Relaxed structures from a DFT study of a Ga dangling bond (backed by two As and one O) near the interface of Al2O3 on cation-terminated In0.5Ga0.5As(001)

They can include metastable forms and reference structures, such as a clean host or a free molecule. Learned potentials proposed many of the starting structures, and made any amorphous part.

A reaction's end (Al58As48FGa28H3In28O98), relaxed in HSE06:
264
Lattice="11.849 0 0 0 11.7451 0 0.4268 0.5867 31.418" pbc="T T T"
In 6.513 5.635 0.028
In 0.497 0.105 0.073
Ga 9.088 3.131 0.079
O 7.871 10.583 0.125
Ga 2.667 3.304 0.238
In 11.419 6.608 0.273
In 6.145 0.051 0.461
Ga 2.928 9.165 0.847
Ga 8.969 9.268 0.841
As 4.4 4.728 1.526
As 7.655 1.806 1.659
As 10.266 4.703 1.656
As 1.692 1.668 1.835
As 1.55 7.47 1.824
As 7.537 7.46 1.757
As 10.56 10.768 1.877
As 4.443 10.62 2.014
In 0.058 3.219 3.123
In 5.943 3.262 3.084
Ga 9.037 0.363 3.221
Ga 3.114 6.082 3.185
Ga 8.901 6.069 3.246
In 6.015 8.958 3.296
In 0.095 9.114 3.317
Ga 3.025 0.343 3.399
As 1.698 4.635 4.635
As 7.65 10.539 4.629
As 4.482 1.796 4.723
As 10.329 1.834 4.715
As 7.534 4.626 4.698
As 4.351 7.586 4.736
As 10.317 7.57 4.679
As 1.696 10.545 4.795
In 6.054 0.244 6.137
In 0.112 6.125 6.121
Ga 8.976 9.073 6.135
In 11.905 0.309 6.166
Ga 3.053 3.217 6.16
Ga 8.939 3.224 6.187
In 5.991 6.133 6.173
Ga 3.042 9.077 6.231
As 7.604 1.726 7.649
As 1.681 1.755 7.631
As 4.403 4.672 7.647
As 10.344 4.684 7.619
As 1.662 7.597 7.65
As 7.594 7.626 7.619
As 10.327 10.545 7.617
As 4.44 10.555 7.64
Ga 3.05 0.277 9.086
Ga 8.976 0.258 9.104
In 6.006 3.206 9.107
In 11.924 3.21 9.105
Ga 3.041 6.136 9.101
Ga 8.98 6.159 9.072
In 6.005 9.076 9.118
In 11.907 9.078 9.097
As 1.657 10.557 10.545
As 4.409 1.741 10.568
As 10.347 1.721 10.579
As 1.655 4.704 10.569
As 7.614 4.702 10.551
As 4.42 7.577 10.576
As 10.34 7.59 10.578
As 7.609 10.538 10.578
In 6.042 0.302 12.029
Ga 3.026 3.228 11.995
Ga 8.987 3.236 12.007
Ga 3.002 9.047 11.973
Ga 8.956 9.041 12.029
In 11.937 0.259 12.073
In 6.044 6.148 12.076
In 11.938 6.153 12.09
As 4.395 10.511 13.365
As 1.654 1.819 13.488
As 7.621 1.815 13.486
As 10.359 4.649 13.546
As 4.407 4.662 13.483
As 10.317 10.486 13.491
As 7.643 7.594 13.583
As 1.661 7.656 13.558
Ga 3.071 12.019 14.763
Ga 8.983 0.284 14.875
Ga 3.049 6.126 14.941
In 5.981 9.146 14.904
In 5.951 3.192 14.992
In 11.939 3.235 15.097
Ga 9.027 6.082 15.064
In 11.804 9.008 15.07
As 1.603 10.708 16.227
As 4.503 1.482 16.343
As 7.455 10.774 16.312
As 4.5 7.567 16.384
As 10.396 1.566 16.463
As 7.61 4.567 16.506
As 1.759 4.72 16.498
As 10.387 7.451 16.681
Ga 2.891 9.046 17.424
Ga 8.757 9.12 17.503
Ga 3.077 2.928 17.641
In 6.411 6.461 17.819
Ga 8.801 2.773 17.86
In 0.439 0.504 18.033
O 1.525 7.99 18.166
In 6.084 0.399 18.29
In 0.468 6.183 18.321
O 7.361 8.19 18.384
O 1.63 2.139 18.591
O 7.858 1.526 18.92
F 9.779 3.832 18.93
O 4.347 3.345 18.952
O 2.829 10.014 19.096
O 8.767 10.166 19.124
O 3.401 6.036 19.527
O 4.352 0.712 19.601
Al 1.37 8.965 19.607
H 9.102 5.758 19.7
O 5.747 10.276 19.675
O 0.786 4.649 19.781
Al 4.596 4.845 19.805
O 6.081 5.84 19.795
Al 7.234 9.314 19.762
O 11.528 9.348 19.848
H 8.948 6.471 19.851
O 11.672 11.774 19.941
Al 1.186 2.976 20.08
Al 10.216 10.647 20.132
Al 4.054 10.798 20.147
O 11.851 6.984 20.483
Al 4.407 2.257 20.585
Al 8.052 1.494 20.75
O 11.519 2.504 20.833
O 6.309 2.215 20.897
Al 3.138 6.823 21.011
O 2.313 8.332 20.961
O 9.607 0.499 21.109
O 2.636 2.939 21.099
O 7.224 8.221 21.193
Al 0.506 5.531 21.261
Al 11.044 8.353 21.347
O 4.789 4.028 21.385
Al 6.235 6.717 21.363
O 9.622 9.545 21.411
O 8.601 3.101 21.509
Al 11.461 0.851 21.627
O 3.223 10.636 21.802
Al 10.336 3.297 21.921
Al 6.755 3.692 21.912
O 7.386 11.942 21.917
O 2.168 5.675 22.011
O 4.594 6.938 21.994
O 4.348 1.202 22.173
O 11.001 4.92 22.231
O 1.283 0.928 22.391
Al 3.108 4.089 22.445
O 6.97 5.443 22.356
O 9.935 7.403 22.476
Al 8.529 8.559 22.494
O 0.379 9.06 22.525
Al 2.195 9.263 22.474
Al 6.027 1.097 22.61
Al 9.02 11.498 22.8
Al 2.91 12.123 22.82
O 10.902 11.442 23.012
O 11.04 2.336 23.25
O 6.564 2.697 23.356
Al 10.319 6.036 23.488
O 1.64 3.755 23.61
O 2.92 8.109 23.633
O 4.194 4.764 23.702
O 8.582 9.968 23.661
Al 1.064 2.072 23.783
Al 3.84 6.567 23.803
O 7.634 7.694 23.83
Al 11.845 10.233 23.812
O 8.883 1.16 23.953
Al 7.321 5.991 24.04
O 1.826 10.335 24.068
O 8.99 5.188 24.245
O 6.216 0.465 24.378
O 2.833 1.296 24.359
O 11.786 6.367 24.442
Al 7.379 1.777 24.592
Al 1.217 5.115 24.728
O 5.304 6.817 24.746
Al 10.342 1.697 24.906
Al 8.206 8.949 25.091
Al 2.432 8.981 25.093
O 12.12 1.467 25.231
Al 5.07 4.681 25.248
O 6.832 4.798 25.245
O 11.057 9.566 25.234
O 2.661 5.947 25.252
O 6.385 9.556 25.4
O 9.504 7.578 25.552
Al 8.566 4.152 25.718
Al 11.431 7.778 25.702
O 10.268 3.372 25.795
Al 3.727 1.484 25.883
Al 5.424 8.17 25.898
Al 6.117 11.24 25.863
O 7.871 2.527 26.049
O 4.649 3.052 25.97
O 1.275 8.32 26.21
O 3.756 8.769 26.214
O 9.783 0.515 26.288
O 1.062 4.319 26.311
O 4.617 11.835 26.543
O 8.625 9.713 26.683
Al 10.317 10.518 26.691
Al 0.771 1.062 26.834
O 4.554 5.377 26.91
Al 2.645 5.118 27.017
O 2.424 1.5 27.12
Al 11.451 3.675 27.095
O 11.164 6.58 27.053
Al 9.401 6.666 27.054
O 6.595 7.486 27.089
O 12.127 11.19 27.058
O 6.983 12.066 27.217
O 8.737 5.064 27.256
Al 8.491 1.304 27.377
Al 2.63 8.106 27.592
Al 4.873 3.683 27.735
O 11.585 2.078 27.875
O 1.946 6.465 27.981
Al 7.66 8.854 28.025
Al 5.618 6.349 28.13
O 3.123 3.824 28.207
O 10.853 9.466 28.205
Al 12.136 6.217 28.446
O 4.191 7.577 28.404
O 6.092 9.716 28.447
Al 5.444 12.138 28.354
O 4.933 2.116 28.474
O 8.77 2.694 28.526
O 6.275 4.637 28.479
O 8.888 7.481 28.463
Al 0.399 10.419 28.605
Al 8.013 4.243 28.721
O 11.776 4.506 28.688
O 1.993 9.54 28.679
Al 3.104 1.968 28.754
O 9.264 12.087 28.843
O 3.742 11.916 29.139
Al 10.628 1.386 29.237
Al 10.016 8.489 29.45
Al 5.22 8.574 29.425
O 8.474 9.528 29.498
O 11.469 7.2 29.678
O 11.796 11.764 29.723
O 6.192 7.118 29.758
Al 3.057 10.487 29.753
Al 8.088 11.178 29.779
O 6.534 12.046 29.838
O 1.74 2.133 29.916
Al 0.654 3.536 30.018
O 8.318 4.76 30.444
O 10.901 2.679 30.556
O 4.201 9.388 30.577
H 4.144 3.247 30.69
O 1.498 4.64 31.074
O 10.448 8.793 31.181
O 2.171 10.787 31.239
